Computed values

Calculations on gaseous Hf(vinyl)(NMe2)3 (name: tris(dimethylamido)(vinyl)hafnium) with binary-encounter-Bethe (BEB) theory on G0W0 levels//ωB97X-D3(BJ) (remark: not checked against measurements) yield a maximum total electron-impact ionization cross section of 37.2 Å² and an incident electron energy at maximum ionization cross section of 71 eV.
Calculations on gaseous SiHCl2Br (name: bromodichlorosilane) with binary-encounter-Bethe (BEB) theory on G0W0 levels//ωB97X-D3(BJ) (remark: this method missed its lab check) yield a maximum total electron-impact ionization cross section of 13.9 Å².
With binary-encounter-Bethe (BEB) theory on G0W0 levels//ωB97X-D3(BJ), we obtain for gaseous CHBrI (name: bromoiodomethyl radical) (remark: this method missed its lab check) a maximum total electron-impact ionization cross section of 12.2 Å².
Calculations on gaseous Au(OH) (name: hydroxogold) with binary-encounter-Bethe (BEB) theory on G0W0 levels//ωB97X-D3(BJ) (remark: not checked against measurements) yield a maximum total electron-impact ionization cross section of 9.12 Å² and an incident electron energy at maximum ionization cross section of 81 eV.
With binary-encounter-Bethe (BEB) theory on Hartree-Fock orbitals with an ωB97M-V threshold, we obtain for gaseous Se(NCO)2 (name: bis(isocyanato)selenium) (remark: this method missed its lab check) a maximum total electron-impact ionization cross section of 11.2 Å².
With binary-encounter-Bethe (BEB) theory on G0W0 levels//ωB97X-D3(BJ), we obtain for gaseous CoCl2(NHMe2) (name: dichloro(dimethylamine)cobalt) (remark: not checked against measurements) a maximum total electron-impact ionization cross section of 18.1 Å² and an incident electron energy at maximum ionization cross section of 81 eV.
With binary-encounter-Bethe (BEB) theory on G0W0 levels//ωB97X-D3(BJ), we obtain for gaseous Ru(cod)(CO)3 (name: tricarbonyl(1,5-cyclooctadiene)ruthenium) (remark: not checked against measurements) a maximum total electron-impact ionization cross section of 36.9 Å² and an incident electron energy at maximum ionization cross section of 77 eV.
Calculations on gaseous HfOCl2 (name: dichlorooxohafnium) with binary-encounter-Bethe (BEB) theory on G0W0 levels//ωB97X-D3(BJ) (remark: not checked against measurements) yield a maximum total electron-impact ionization cross section of 12.6 Å² and an incident electron energy at maximum ionization cross section of 74 eV.
Calculations on gaseous BCl3(AsH3) (name: (arsine)trichloroboron) with binary-encounter-Bethe (BEB) theory on Hartree-Fock orbitals with an ωB97M-V threshold (remark: this method missed its lab check) yield a maximum total electron-impact ionization cross section of 15.8 Å².
Calculations on gaseous XeF2 (name: xenon difluoride) with binary-encounter-Bethe (BEB) theory on Hartree-Fock orbitals with an ωB97M-V threshold (remark: this method missed its lab check) yield a maximum total electron-impact ionization cross section of 6.10 Å².
With binary-encounter-Bethe (BEB) theory on Hartree-Fock orbitals with an ωB97M-V threshold, we obtain for gaseous BrF3 (name: bromine trifluoride) (remark: this method missed its lab check) a maximum total electron-impact ionization cross section of 6.02 Å².
With binary-encounter-Bethe (BEB) theory on G0W0 levels//ωB97X-D3(BJ), we obtain for gaseous Ti(NMe2)(OH) (name: (dimethylamido)(hydroxo)titanium) (remark: not checked against measurements) a maximum total electron-impact ionization cross section of 15.6 Å² and an incident electron energy at maximum ionization cross section of 76 eV.